DFT results

| compound | symmetry | case | theory | theoretical smallest direct gap [eV] |
|---|---|---|---|---|
| Zn₆Te₅S | Cm, No. 8 | biaxially strained by +2% in the (001) plane, cell otherwise fixed | LDA | 0.626 |
| SrAuH₃ | R3m, No. 160 | keeping the BaAuH₃ lattice | HSE12s | 3.375 |